Simulation summary

wz-ZnO with a cation-site Ca concentration of 25%, (0001) film at -2% biaxial strain, one quasi-random Zn36Ca12O48 cell, uniform polarization reversal through the layered hexagonal structure
functional: r²SCAN
remark: not checked against measurements
energy barrier for polarization reversal: 220.1 meV per formula unit
reaction energy of polarization switching, E_final − E_initial, without dopant rearrangement: 5.6 meV per formula unit
spontaneous polarisation along c, taken as half the switched charge: 80.5 μC cm⁻²

alpha-quartz SiO2, Cu in an interstitial position neighboring Mg on the Si site (Cu_i–Mg_Si), charge +2, spin 3/2, about C1 symmetry
functional: r²SCAN on HSE06 geometries
sum of Cu atomic spin populations: 0.69 electrons
sum of Mg atomic spin populations: 0.00 electrons
sum of O atomic spin populations: 2.34 electrons
sum of Si atomic spin populations: -0.03 electrons

bare (110)-oriented tungsten surface, surface W atom (bonded to 10 W, and to Si of the adsorbate; level with the adsorbate-free surface's top heavy atom) beside reacted SiH2 (split into Si (on W) and 2 × H (on W)), coverage 0.88 per nm²
functional: r²SCAN on r²SCAN+rVV10 geometries
remark: other products may be lower
Q_Bader of W (ground state): -0.09 e
Bader charge on W in the core-hole state, including the charge of the hole: -0.75 e

NbB2 [P6/mmm], Al migration by the vacancy mechanism, on Nb's site, paired with a vacancy of Nb
functional: r²SCAN
QTAIM charge of Al in the ground-state configuration: 2.43 e
m_Al, lowest-energy state: 0 Bohr magnetons
relaxation volume Ω_rel of the lowest-energy state: -6.9 Å^3
minimum Al-B distance in the ground state: 2.41 Å
minimum Al-Nb distance in the ground state: 3.09 Å